clean (0001) face of ruthenium versus the (0001) face of β-Si<sub>3</sub>N<sub>4</sub> carrying 6.0 OH and 6.0 NH groups per square nanometer, initial uptake of (benzene)(1,3-cyclohexadiene)ruthenium with no inhibitor, partial pressure of the precursor: 10 Pa | transition-state theory on rev-vdW-DF2//r²SCAN+rVV10 (no better than guessing on published processes) (remark: this method missed its lab check on sticking probabilities; first steps on ideal surfaces, not a film's selectivity; the limits are for a further step that takes 1 s or no time; the slab has a lower form; this approach missed its lab check on selectivity; uptake on Ru(0001) may be too high; uptake on hydroxylated Si3N4 may be too low) | lower end of the estimated range of log10 of the Ru(0001) versus hydroxylated Si<sub>3</sub>N<sub>4</sub> uptake-rate ratio at 150 °C: 8.9 | lower end of the estimated range of log10 of the Ru(0001) versus hydroxylated Si<sub>3</sub>N<sub>4</sub> uptake-rate ratio at 250 °C: 8.3 | lower end of the estimated range of log10 of the Ru(0001) versus hydroxylated Si<sub>3</sub>N<sub>4</sub> uptake-rate ratio at 350 °C: 7.8 | upper limit of log10 of the uptake rate on Ru(0001) over that on hydroxylated Si<sub>3</sub>N<sub>4</sub> at 150 °C: 20.7 | upper limit of log10 of the uptake rate on Ru(0001) over that on hydroxylated Si<sub>3</sub>N<sub>4</sub> at 250 °C: 20.4 | upper limit of log10 of the uptake rate on Ru(0001) over that on hydroxylated Si<sub>3</sub>N<sub>4</sub> at 350 °C: 20.2